DFT results

compound, symmetry, functional, result
NaFeInF6, P42nm, r2SCAN+U, m*_DOS (electrons) 0.57 mₑ; conduction band effective density of states N_c at room temperature 1.1e+19 per cm³; gap to the next-higher conduction band in the same spin channel 1.17 eV; hole density-of-states effective mass 32 mₑ; N_v at room temperature 4.5e+21 per cm³; VB1–VB2 splitting in the spin channel of the VBM 0.00 eV
jadeite (NaAlSi2O6), -, r2SCAN, V_zz(Na) 1.37 ×10²¹ V/m²; (V_xx − V_yy)/V_zz at the Na site 0.23; Na quadrupolar coupling magnitude 3.46 MHz; highest NQR transition frequency for Na 1.74 MHz; V_zz(Al) -0.34 ×10²¹ V/m²; (V_xx − V_yy)/V_zz at the Al site 0.92
V4GaC2P, P-6m2, r2SCAN, occupation n_3d per V atom 3.9; E_F-referenced center of mass of the occupied V 3d partial DOS -2.94 eV; occupation n_4s per Ga atom 1.2; E_F-referenced center of mass of the occupied Ga 4s partial DOS -6.60 eV; occupation n_4p per Ga atom 2.3; E_F-referenced center of mass of the occupied Ga 4p partial DOS -3.40 eV
C16H11BrCl2O2, P-1, r2SCAN+rVV10, ΔE(VB1–VB2) 0.16 eV
EuLuCuS3, Cmcm, r2SCAN, electron mass parallel to the a-axis 0.47 mₑ; effective electron mass in the c direction 1.3 mₑ; effective electron mass in the b direction 1.4 mₑ
TiSnGeO6, P-31c, r2SCAN, V_zz(Ge) 0.63 ×10²¹ V/m²; (V_xx − V_yy)/V_zz at the Ge site 0.00; Ge quadrupolar coupling magnitude 2.99 MHz; highest NQR transition frequency for Ge 0.499 MHz; V_zz(O) 8.56 ×10²¹ V/m²; (V_xx − V_yy)/V_zz at the O site 0.89
CeCoC2, Cc, r2SCAN, modulus of rigidity 82.6 GPa; Young modulus 209 GPa; Poisson's ratio (μ) 0.27; mass density 7.25 g/cc; hydrostatic bulk modulus 148 GPa; A_U 0.31
Zr6SnN, R-3, r2SCAN, V_zz(N) 0.77 ×10²¹ V/m²; (V_xx − V_yy)/V_zz at the N site 0.00; N quadrupolar coupling magnitude 0.380 MHz; highest NQR transition frequency for N 0.285 MHz
ScHf4P5, R-3m, r2SCAN, DOS(E_F) (with SOC) 0.35 per eV per atom; SOC-corrected cohesive energy 5.95 eV/atom
Hf2CoPdCu2Al2, P-4m2, r2SCAN, Bader volume averaged over Hf sites 13.3 Å³; Bader volume averaged over Co sites 18.1 Å³; Bader volume averaged over Pd sites 22.0 Å³; Bader volume averaged over Cu sites 16.2 Å³; Bader volume averaged over Al sites 10.0 Å³
BaSrMgSb2, Cmc21, HSE06, calculated energy band gap 1.01 eV
TiGaAl2, P4/mmm, r2SCAN, average Bader charge of Ti 0.93 e; average Bader charge of Ga -1.25 e; average Bader charge of Al 0.16 e